Benchmark for CaGa2S4 (Fddd)

Static dielectric constant
- lab: 15 (orthorhombic)
- calculated, r2SCANh: 10
- calculated, r²SCAN: 10.3

Band gap
- lab: 4.2 eV (orthorhombic)
- calculated, HSE06: 3.95 eV
- calculated, r2SCANh: 3.88 eV
- calculated, r²SCAN: 3.22 eV